Calculated properties

| compound | space group | case | functional | result | measured |
|---|---|---|---|---|---|
| LiVPtZn | F-43m | - | r²SCAN | Hill shear modulus 71.02 GPa; Young's modulus E in the Hill approximation 185.1 GPa; C11 200.1 GPa; C12 134.5 GPa; C44 118.3 GPa | - |
| Mg3La4Sn | R-3m | - | MACE-MPA-0 (machine-learned potential) | Hill shear modulus 17.82 GPa; Young's modulus E in the Hill approximation 46.50 GPa; C11 74.85 GPa; C12 27.60 GPa; C13 18.09 GPa; C33 79.88 GPa | - |
| Mn3CoPd2 | P4/mmm | - | PET-OMat-S (machine-learned potential) | Hill shear modulus 44.82 GPa; Young's modulus E in the Hill approximation 120.5 GPa; C11 163.7 GPa; C12 90.24 GPa; C13 127.9 GPa; C33 157.6 GPa | - |
| W3Ru4Ti | I4/mmm | - | PET-OMat-S (machine-learned potential) | Hill shear modulus 80.91 GPa; Young's modulus E in the Hill approximation 220.3 GPa; C11 339.6 GPa; C12 208.8 GPa; C13 238.7 GPa; C33 335.9 GPa | - |
| InScSe2 | C2/m | - | PET-MAD-S 1.6 (machine-learned potential) | Hill shear modulus 20.72 GPa; Young's modulus E in the Hill approximation 52.60 GPa; highest phonon frequency at q = 0 for the cell used in the calculation 267.4 cm⁻¹; Poisson's ratio νH in the Hill approximation 0.269; speed of sound (longitudinal, polycrystalline) 3.601 km/s; transverse elastic wave velocity in the polycrystal 2.024 km/s | - |
| HgS | R3m | on the lattice of CdS | SOGGA | Hill shear modulus 13.93 GPa; Young's modulus E in the Hill approximation 39.19 GPa; C11 90.78 GPa; C12 63.89 GPa; C13 55.36 GPa; C33 100.0 GPa | - |
| ZrTaN2 | Pmma | - | PET-OMAD-S (machine-learned potential) | Hill shear modulus 156.6 GPa; Young's modulus E in the Hill approximation 394.6 GPa; Poisson's ratio νH in the Hill approximation 0.260; speed of sound (longitudinal, polycrystalline) 6.529 km/s; transverse elastic wave velocity in the polycrystal 3.720 km/s; Debye temperature ΘD from the average sound velocity 553.3 K | - |
| titanium trifluoride | Pm-3m | - | MACE-MPA-0 (machine-learned potential) | Hill shear modulus 35.13 GPa; Young's modulus E in the Hill approximation 93.80 GPa; C11 215.8 GPa; C12 34.15 GPa; C44 16.24 GPa; Poisson's ratio νH in the Hill approximation 0.335 | - |
| zirconium nickel tin half-Heusler | - | - | SevenNet-0 (machine-learned potential) | Hill shear modulus 30.05 GPa; Young's modulus E in the Hill approximation 83.01 GPa; C11 169.8 GPa; C12 89.70 GPa; C44 24.77 GPa; Poisson's ratio νH in the Hill approximation 0.381 | shear modulus 75.1 GPa (half-Heusler, isotropic polycrystal, printed as c44, RUS), Young's modulus 187.7 GPa (half-Heusler, polycrystal, hot-pressed, RUS), Poisson's ratio 0.262 (half-Heusler, polycrystal, PECS sintered) |
| IrRu4Ag3 | P3m1 | - | PET-OMat-S (machine-learned potential) | Hill shear modulus 72.14 GPa; Young's modulus E in the Hill approximation 190.7 GPa; C11 361.3 GPa; C12 130.8 GPa; C13 92.29 GPa; C33 272.7 GPa | - |
| Sn4Ge7C5 | Pm | - | PET-OMat-S (machine-learned potential) | Hill shear modulus 19.35 GPa; Young's modulus E in the Hill approximation 51.19 GPa; Poisson's ratio νH in the Hill approximation 0.323; speed of sound (longitudinal, polycrystalline) 3.613 km/s; transverse elastic wave velocity in the polycrystal 1.847 km/s; Debye temperature ΘD from the average sound velocity 230.5 K | - |
| GeIBr2 | C2/m | - | PET-OMAD-S+D3(BJ) (machine-learned potential) | Hill shear modulus 4.43 GPa; Young's modulus E in the Hill approximation 11.67 GPa; Poisson's ratio νH in the Hill approximation 0.317 | - |
| Ca3Fe2O5I2 | I4/mmm | - | MACE-MPA-0 (machine-learned potential) | Hill shear modulus 23.21 GPa; Young's modulus E in the Hill approximation 60.07 GPa; C11 113.2 GPa; C12 70.45 GPa; C13 20.04 GPa; C33 51.45 GPa | - |
| TaCu3 | Fm-3m | - | PET-OMAD-S (machine-learned potential) | Hill shear modulus 35.21 GPa; Young's modulus E in the Hill approximation 99.02 GPa; C11 183.8 GPa; C12 172.0 GPa; C44 91.06 GPa; Poisson's ratio νH in the Hill approximation 0.406 | - |
| Zn2GeAs3 | Cm | - | MACE-MPA-0 (machine-learned potential) | Hill shear modulus 19.21 GPa; Young's modulus E in the Hill approximation 51.56 GPa; Poisson's ratio νH in the Hill approximation 0.342; speed of sound (longitudinal, polycrystalline) 3.993 km/s; transverse elastic wave velocity in the polycrystal 1.955 km/s; Debye temperature ΘD from the average sound velocity 228.0 K | - |
| Fe2Pd3Ni | C2/m | - | MACE-MPA-0 (machine-learned potential) | Hill shear modulus 72.81 GPa; Young's modulus E in the Hill approximation 190.8 GPa; Poisson's ratio νH in the Hill approximation 0.310; speed of sound (longitudinal, polycrystalline) 5.201 km/s; transverse elastic wave velocity in the polycrystal 2.728 km/s; Debye temperature ΘD from the average sound velocity 378.2 K | - |